Computed values

* CaCdPb in P6̄2m, relaxed using the r2SCAN functional: LAK ballistic conductance per unit area across the (0001) plane 0.0836 ×10¹⁵ S/m², ballistic conductance per unit area across the (101̄0) plane 0.105 ×10¹⁵ S/m², ballistic conductance per unit area across the (112̄0) plane 0.105 ×10¹⁵ S/m², ballistic conductance per unit area across the (101̄1) plane 0.0982 ×10¹⁵ S/m²
* Ca₂MgPd₂ in Immm: LAK (remark: not checked against measurements) ballistic conductance per unit area across the (001) plane 0.438 ×10¹⁵ S/m², ballistic conductance per unit area across the (100) plane 0.546 ×10¹⁵ S/m², ballistic conductance per unit area across the (010) plane 0.519 ×10¹⁵ S/m², ballistic conductance per unit area across the (110) plane 0.554 ×10¹⁵ S/m², ballistic conductance per unit area across the (101) plane 0.561 ×10¹⁵ S/m², ballistic conductance per unit area across the (011) plane 0.514 ×10¹⁵ S/m²
* HfRuP in P6̄2m: LAK (remark: not checked against measurements; the lattice has imaginary phonons at 295 K in one or more functionals) ballistic conductance per unit area across the (0001) plane 0.706 ×10¹⁵ S/m², ballistic conductance per unit area across the (101̄0) plane 0.280 ×10¹⁵ S/m², ballistic conductance per unit area across the (112̄0) plane 0.281 ×10¹⁵ S/m², ballistic conductance per unit area across the (101̄1) plane 0.619 ×10¹⁵ S/m², ⟨G/A⟩ in the ballistic limit, averaged over all plane normals 0.463 ×10¹⁵ S/m²
* Sr₃Rh₈B₆ in Fmmm, r²SCAN geometry, a < b < c setting: LAK ballistic conductance per unit area across the (001) plane 0.300 ×10¹⁵ S/m², ballistic conductance per unit area across the (100) plane 0.333 ×10¹⁵ S/m², ballistic conductance per unit area across the (010) plane 0.289 ×10¹⁵ S/m², ballistic conductance per unit area across the (110) plane 0.320 ×10¹⁵ S/m², ballistic conductance per unit area across the (101) plane 0.341 ×10¹⁵ S/m², ballistic conductance per unit area across the (011) plane 0.326 ×10¹⁵ S/m²
* ZrCo₃B₂ in P6/mmm: r²SCAN (remark: not checked against measurements; the lattice has imaginary phonons at 295 K in one or more functionals) ballistic conductance per unit area across the (0001) plane 1.12 ×10¹⁵ S/m², ballistic conductance per unit area across the (101̄0) plane 0.411 ×10¹⁵ S/m², ballistic conductance per unit area across the (112̄0) plane 0.406 ×10¹⁵ S/m², ballistic conductance per unit area across the (101̄1) plane 0.960 ×10¹⁵ S/m², ⟨G/A⟩ in the ballistic limit, averaged over all plane normals 0.716 ×10¹⁵ S/m²
* Pt₂CuIn in P4/mmm: r2SCAN + SOC (remark: not checked against measurements) ballistic conductance per unit area across the (001) plane 0.550 ×10¹⁵ S/m², ballistic conductance per unit area across the (100) plane 0.413 ×10¹⁵ S/m², ballistic conductance per unit area across the (110) plane 0.418 ×10¹⁵ S/m², ballistic conductance per unit area across the (101) plane 0.513 ×10¹⁵ S/m², ballistic conductance per unit area across the (111) plane 0.487 ×10¹⁵ S/m², ⟨G/A⟩ in the ballistic limit, averaged over all plane normals 0.474 ×10¹⁵ S/m²
* Zr5Al4 in P63/mcm, r2SCAN structure: r²SCAN ballistic conductance per unit area across the (0001) plane 0.501 ×10¹⁵ S/m², ballistic conductance per unit area across the (101̄0) plane 0.278 ×10¹⁵ S/m², ballistic conductance per unit area across the (112̄0) plane 0.276 ×10¹⁵ S/m², ballistic conductance per unit area across the (101̄1) plane 0.461 ×10¹⁵ S/m²
* Lu2Ni2In in Cmmm, r2SCAN structure, axes c < a < b: PBEsol ballistic conductance per unit area across the (111) plane 0.669 ×10¹⁵ S/m²
* MgOs₃B₄ in Cmcm, structure optimized with r2SCAN, axes chosen so that b > c > a: PBEsol ballistic conductance per unit area across the (111) plane 0.459 ×10¹⁵ S/m²
* LuOsB2 in Pnma, r2SCAN structure, axes b < a < c: LAK ballistic conductance per unit area across the (111) plane 0.224 ×10¹⁵ S/m²
* sudburyite (PdSb), relaxed using the r2SCAN functional: PBEsol ballistic conductance per unit area across the (0001) plane 0.766 ×10¹⁵ S/m², ballistic conductance per unit area across the (101̄0) plane 0.737 ×10¹⁵ S/m², ballistic conductance per unit area across the (112̄0) plane 0.761 ×10¹⁵ S/m², ballistic conductance per unit area across the (101̄1) plane 0.737 ×10¹⁵ S/m²
* D022 Al₃Ta, D0_22 structure: RPBE (remark: not checked against measurements) ballistic conductance per unit area across the (001) plane 0.149 ×10¹⁵ S/m², ballistic conductance per unit area across the (100) plane 0.127 ×10¹⁵ S/m², ballistic conductance per unit area across the (110) plane 0.124 ×10¹⁵ S/m², ballistic conductance per unit area across the (101) plane 0.136 ×10¹⁵ S/m², ballistic conductance per unit area across the (111) plane 0.130 ×10¹⁵ S/m², ⟨G/A⟩ in the ballistic limit, averaged over all plane normals 0.139 ×10¹⁵ S/m²
* La2InSi2 in Pbam, r2SCAN structure, axes c < a < b: LAK ballistic conductance per unit area across the (111) plane 0.294 ×10¹⁵ S/m²
* Nb₄CoSi in P4/mcc, relaxed using the r2SCAN functional: PBEsol ballistic conductance per unit area across the (001) plane 0.549 ×10¹⁵ S/m², ballistic conductance per unit area across the (100) plane 0.430 ×10¹⁵ S/m², ballistic conductance per unit area across the (110) plane 0.431 ×10¹⁵ S/m², ballistic conductance per unit area across the (101) plane 0.514 ×10¹⁵ S/m², ballistic conductance per unit area across the (111) plane 0.497 ×10¹⁵ S/m²
* B31 NiSi, r²SCAN geometry, b < a < c setting: PBEsol ballistic conductance per unit area across the (111) plane 0.621 ×10¹⁵ S/m²
* HfAs₂ in Pnma, r²SCAN geometry, b < a < c setting: LAK ballistic conductance per unit area across the (001) plane 0.0519 ×10¹⁵ S/m², ballistic conductance per unit area across the (100) plane 0.0949 ×10¹⁵ S/m², ballistic conductance per unit area across the (010) plane 0.0708 ×10¹⁵ S/m², ballistic conductance per unit area across the (110) plane 0.0799 ×10¹⁵ S/m², ballistic conductance per unit area across the (101) plane 0.0836 ×10¹⁵ S/m², ballistic conductance per unit area across the (011) plane 0.0698 ×10¹⁵ S/m²